With PET-OMat-S (machine-learned potential), we obtain for In2GaAl3P6 (P3m1) a Hill shear modulus of 39.88 GPa, a Hill-averaged Young's modulus of 100.9 GPa, an elastic tensor component C11 of 126.8 GPa, an elastic tensor component C12 of 48.95 GPa, an elastic tensor component C13 of 35.62 GPa and an elastic tensor component C33 of 151.9 GPa.
With PET-MAD-S 1.6 (machine-learned potential), we obtain for Al3 As3 Bi1 Ga1 (Pmm2, orthorhombic) a Hill shear modulus of 35.65 GPa, a Hill-averaged Young's modulus of 89.40 GPa, a νH of 0.254, a longitudinal wave speed cL in a polycrystal of 4.720 km/s, a shear sound speed (polycrystalline) of 2.711 km/s and a Debye temperature (elastic) of 306.6 K.
Calculations on Ag1 Nb1 Zn2 (P4/mmm, tetragonal) with PET-OMAD-S (machine-learned potential) yield a Hill shear modulus of 53.19 GPa, a Hill-averaged Young's modulus of 140.4 GPa, an elastic tensor component C11 of 197.2 GPa, an elastic tensor component C12 of 101.7 GPa, an elastic tensor component C13 of 99.96 GPa and an elastic tensor component C33 of 175.1 GPa.
With PET-OMAD-S (machine-learned potential), we obtain for Al4 Cu1 Ir3 (P4/mmm, tetragonal) a Hill shear modulus of 83.53 GPa, a Hill-averaged Young's modulus of 219.9 GPa, an elastic tensor component C11 of 335.1 GPa, an elastic tensor component C12 of 97.11 GPa, an elastic tensor component C13 of 163.1 GPa and an elastic tensor component C33 of 278.4 GPa.
With PBEsol, we obtain for As2 Nb1 P2 Ta3 (Cm, monoclinic) a Hill shear modulus of 108.4 GPa, a Hill-averaged Young's modulus of 275.4 GPa, a max. Γ phonon freq. (computed cell) of 404.2 1/cm, an alloy formation enthalpy from the Cm parent compounds Nb2AsP and Ta2AsP of -0.490 meV atom⁻¹, a νH of 0.270 and a longitudinal wave speed cL in a polycrystal of 5.641 km/s.
With PET-OMat-S (machine-learned potential), we obtain for Mg1 Nb2 Rh3 (P4/mmm, tetragonal) a Hill shear modulus of 58.82 GPa, a Hill-averaged Young's modulus of 157.0 GPa, an elastic tensor component C11 of 229.6 GPa, an elastic tensor component C12 of 113.9 GPa, an elastic tensor component C13 of 129.8 GPa and an elastic tensor component C33 of 217.2 GPa.
With PET-MAD-S 1.6+D3(BJ) (machine-learned potential), we obtain for Hf2 Pt1 S2 Se2 Te2 (Cm, monoclinic) a Hill shear modulus of 21.73 GPa, a Hill-averaged Young's modulus of 54.02 GPa, a max. Γ phonon freq. (computed cell) of 346.6 1/cm and a νH of 0.243.
With PBEsol, we obtain for Al1 In1 O6 Sn1 Sr1 (R3, rhombohedral) a Hill shear modulus of 54.06 GPa, a Hill-averaged Young's modulus of 137.8 GPa, a max. Γ phonon freq. (computed cell) of 581.2 1/cm, an alloy formation enthalpy from the R-3 parent compounds SrIn2SnO6 and SrAl2SnO6 of 21.51 meV atom⁻¹, a νH of 0.274 and a longitudinal wave speed cL in a polycrystal of 5.819 km/s.